Computed values

Formula  Space group  System  Functional  Remark  Result
HfBe2  P6/mmm  substitutional arsenic on the beryllium site (As_Be), 1 in every 24 substituted  r²SCAN  -  a 3.774 Å; c-axis length 3.189 Å; average distance from the dopant site to its 3 nearest neighbors 2.253 Å; lattice volume change on a per-atom basis 0.573 %
CrMnCoSi  F-43m  -  MACE-MPA-0 (machine-learned potential)  -  polycrystalline longitudinal sound velocity 6.308 km/s; polycrystalline transverse sound velocity 3.679 km/s; Debye temperature derived from elastic moduli 543.7 K
La2AsSe  I4_1/amd  (001) surface, 12.1-Å-thick slab  MS1  -  computed VBM–CBM gap 0.00 eV
CrMoTa2N4  P-6m2  (11-20) surface, 7.1-Å-thick slab  HSE06  doubtful: it includes the strain energy of another functional's geometry  surface energy γ 2.45 J m-2
PbYb  P4/mmm  (110) surface, 12.5-Å-thick slab  LDA  doubtful  near-Fermi-level density of states (DOS, window half-width ≈ 0.2 eV) 0.558 states/eV per atom
NbTaHfN3  P3m1  -  HISS  -  near-Fermi-level density of states (DOS, window half-width ≈ 0.4 eV) 0.211 states/eV per atom
WC-type NbN  P-6m2  substitutional gold on the niobium site (Au_Nb), 1 in every 27 substituted  AM05  doubtful: the average over energy may be far from the value at the Fermi level itself, and can even change the other way  near-Fermi-level density of states (DOS, window half-width ≈ 0.4 eV) 0.150 states/eV per atom
V3Pd6CuAg2  Cmmm  -  r²SCAN  -  V/N 14.6 Å3/atom
CuPt7  Fm-3m  substitutional indium on the copper site (In_Cu), 1 in every 4 substituted  HSE06  -  near-Fermi-level density of states (DOS, window half-width ≈ 0.4 eV) 0.841 states/eV per atom
Nb4N5  I4/m  (110) surface, 4.8-Å-thick slab  r²SCAN  -  surface energy γ 2.32 J m-2
Rh3NbTi2  P4/mmm  (110) surface, 4.1-Å-thick slab  PBEsol+DMFT  -  maximum dynamically screened moment of a d shell in the paramagnetic state 0.292 Bohr magnetons; max. instantaneous d moment 1.788 Bohr magnetons; effective mass enhancement 1.179
Ta2AlC MAX phase  P63/mmc  -  HSEsol  -  near-Fermi-level density of states (DOS, window half-width ≈ 0.4 eV) 0.248 states/eV per atom